Computed values

## Ba4As2HBr (R-3m), +1.5% biaxial strain in the (0001) plane
r²SCAN+D4 results
ΔE vs. the undeformed cell: 2.058 meV atom⁻¹
average in-plane stress (tensile positive): 0.603 GPa

## c-zirconium(IV) nitride (I4̄3d, #220), (110) biaxial strain, ε = +1%
PET-OMat-S (machine-learned potential) results
ΔE vs. the undeformed cell: 2.424 meV atom⁻¹
average in-plane stress (tensile positive): 3.403 GPa

## Zn₂SSe (P3m1, #156), (0001) biaxial strain, ε = +0.5%
r²SCAN results
ΔE vs. the undeformed cell: 0.440 meV atom⁻¹
average in-plane stress (tensile positive): 0.733 GPa

## HfRuIrAl (F4̄3m, #216), under uniaxial strain of +2% in the [111] direction
vdW-DF2 results
ΔE vs. the undeformed cell: 4.393 meV atom⁻¹
applied uniaxial stress (σ > 0 for tension): 4.268 GPa

## SrMgSe2 (R-3m), +0.5% biaxial strain in the (0001) plane
PET-OMat-S (machine-learned potential) results
ΔE vs. the undeformed cell: 0.370 meV atom⁻¹
average in-plane stress (tensile positive): 0.457 GPa

## WSi (P4/nmm, #129), uniaxially strained by +2% along [100], zero transverse strain
PET-OMAD-S (machine-learned potential) results
ΔE vs. the undeformed cell: 5.486 meV atom⁻¹
applied uniaxial stress (σ > 0 for tension): 6.260 GPa

## chalcopyrite AgTlSe₂ (I4̄2d, #122), (100) biaxial strain, ε = -2.25%
AM05 results
ΔE vs. the undeformed cell: 2.937 meV atom⁻¹
average in-plane stress (tensile positive): -0.715 GPa

## NiAuPb₂ (P3̄m1, #164), (101̄0) biaxial strain, ε = -3.6%
PBEsol results
remark: doubtful
ΔE vs. the undeformed cell: 22.28 meV atom⁻¹